Calculated properties

r2SCAN+rVV10 with HSE06 band edges run on film of Nb(110) on HfO2(111) (baddeleyite type) finished: n-type barrier height = 1.47 eV
r2SCAN+rVV10 run on orthorhombic NdRhO3(100)/orthorhombic GdAlO3(001) junction finished: work of separation = 3.65 J m⁻², minimum distance across the interface d_min = 1.94 Å, interfacial dipole = -0.663 eV